Computed values

[r2SCAN+rVV10] amorphous HfOxNy (N/(N+O) = 0.42) (remark: a learned potential made the glass): density = 10.04 g/cm³, Young's modulus = 161 GPa, mean coordination of the cations = 5.99, mean bond length = 2.131 Å, formation energy = -2.85 eV/atom
[r2SCAN] amorphous Fe69B26Hf5 (remark: a learned potential made the glass): density = 7.932 g/cm³, mean coordination = 12.1, mean bond length = 2.465 Å, formation energy = -0.0424 eV/atom
[r2SCAN+rVV10] amorphous Ti0.56Nb0.36Hf0.08O2.18 (remark: a learned potential made the glass): density = 4.617 g/cm³, Young's modulus = 104 GPa, mean coordination of the cations = 5.76, mean bond length = 1.967 Å, formation energy = -3.15 eV/atom
[r2SCAN+rVV10] amorphous Al0.59Si0.34Hf0.07OxNy (N/(N+O) = 0.46) (remark: a learned potential made the glass): density = 3.654 g/cm³, Young's modulus = 184 GPa, mean coordination of the cations = 4.33, mean bond length = 1.831 Å, formation energy = -2.22 eV/atom
[r2SCAN+rVV10] amorphous Al60Y20Zr15Si5 oxide (remark: a learned potential made the glass): density = 3.987 g/cm³, Young's modulus = 133 GPa, mean coordination of the cations = 5.13, mean bond length = 1.984 Å, formation energy = -3.42 eV/atom
[r2SCAN+rVV10] amorphous Si65Sr21Al14 oxynitride with 40% N (remark: a learned potential made the glass): density = 3.182 g/cm³, Young's modulus = 108 GPa, mean coordination of the cations = 4.62, mean bond length = 2.004 Å, formation energy = -2.31 eV/atom
[r2SCAN+rVV10] amorphous Lu50Ta50 oxide (remark: a learned potential made the glass): density = 8.577 g/cm³, Young's modulus = 114 GPa, mean coordination of the cations = 6.14, mean bond length = 2.115 Å, formation energy = -3.40 eV/atom
[r2SCAN+rVV10] amorphous S10Se26Si27Te37 (remark: a learned potential made the glass): density = 3.872 g/cm³, Young's modulus = 13.2 GPa, mean coordination = 2.57, mean bond length = 2.413 Å, formation energy = -0.225 eV/atom
[r2SCAN+rVV10] amorphous Al0.51Si0.49OxNy (N/(N+O) = 0.49) (remark: a learned potential made the glass): density = 2.993 g/cm³, Young's modulus = 172 GPa, mean coordination of the cations = 4.18, mean bond length = 1.784 Å, formation energy = -2.09 eV/atom
[r2SCAN+rVV10] amorphous La0.44Ta0.33Hf0.17Al0.06O1.915 (remark: a learned potential made the glass): density = 7.209 g/cm³, Young's modulus = 93.1 GPa, mean coordination of the cations = 6.50, mean bond length = 2.251 Å, formation energy = -3.52 eV/atom
[r2SCAN+rVV10] amorphous As6Ge30Te64 (remark: a learned potential made the glass): density = 5.338 g/cm³, Young's modulus = 20.5 GPa, mean coordination = 2.70, mean bond length = 2.660 Å, formation energy = 0.0627 eV/atom
[r2SCAN+rVV10] amorphous Ge36Te37Se27 (remark: a learned potential made the glass): density = 5.000 g/cm³, Young's modulus = 21.8 GPa, mean coordination = 2.71, mean bond length = 2.547 Å, formation energy = -0.0485 eV/atom
[r2SCAN] amorphous Co82B13Cr5 (remark: a learned potential made the glass): density = 8.414 g/cm³, mean coordination = 12.3, mean bond length = 2.449 Å, formation energy = 0.0875 eV/atom
[r2SCAN+rVV10] amorphous Hf0.57Al0.43O1.785 (remark: a learned potential made the glass): density = 7.380 g/cm³, Young's modulus = 155 GPa, mean coordination of the cations = 5.75, mean bond length = 2.003 Å, formation energy = -3.53 eV/atom
[r2SCAN+rVV10] amorphous Hf43Zr31Al14Si12 oxide (remark: a learned potential made the glass): density = 6.640 g/cm³, Young's modulus = 135 GPa, mean coordination of the cations = 5.85, mean bond length = 2.042 Å, formation energy = -3.54 eV/atom
[r2SCAN] amorphous Co14Fe56Nb10Ti20 (remark: a learned potential made the glass): density = 7.305 g/cm³, mean coordination = 12.7, mean bond length = 2.677 Å, formation energy = 0.0342 eV/atom